Task: estimate the ωB97X-D3(BJ) result for the gas-phase protolysis TiCl2F2 + HF → TiClF3 + HCl.
Answer: internuclear separation of the reacting Ti–Cl bond in the first reactant 2.17 Å, Mayer bond order in reactant 1 of the Ti–Cl bond involved in the reaction 1.15, Ti Hirshfeld charge (first reactant) 0.63 e, reacting H-F bond distance in reactant 2 0.93 Å and Mayer bond order of the second reactant's reacting hydrogen–fluorine bond 0.97

Task: estimate the ωB97X-D3(BJ) result for the product complex of the vapor-phase ligand redistribution Ti(CH3)2Cl2 + Al(CH3)3 → Ti(CH3)3Cl + Al(CH3)2Cl (total electron spin 0).
Answer: Ti–Cl distance (bond broken in the reaction) 2.53 Å, MBO of the Ti–Cl bond that breaks in the reaction 0.51, Al–C distance (bond broken in the reaction) 4.34 Å, MBO of the Al–C bond that breaks in the reaction 0.00, distance between the Ti and C atoms that become bonded in the reaction 2.03 Å and Ti-C MBO (bond formed on reaction) 1.18

Task: estimate the ωB97X-D3(BJ) result for the gas-phase reaction TiCl4 + CH3SH → Ti(CH3S)Cl3 + HCl.
Answer: internuclear separation of the reacting Ti–Cl bond in the first reactant 2.16 Å, Mayer bond order in reactant 1 of the Ti–Cl bond involved in the reaction 1.20, Ti Hirshfeld charge (first reactant) 0.42 e, reacting H-S bond distance in reactant 2 1.34 Å and Mayer bond order of the second reactant's reacting hydrogen–sulfur bond 0.98

Q: What does ωB97X-D3(BJ) give for the Ti(CH3O)2Cl2 + CH3OH → Ti(CH3O)3Cl + HCl protolysis transition state in the gas phase (singlet reaction channel)?
A: The d(Ti–Cl) of the breaking bond is 3.12 Å, the MBO of the breaking Ti–Cl bond is 0.26, the d(H–O) of the breaking bond is 1.22 Å, the MBO of the breaking H–O bond is 0.40, the forming Ti–O bond length is 1.92 Å and the Mayer bond order between the bond-forming Ti and O atoms is 0.65.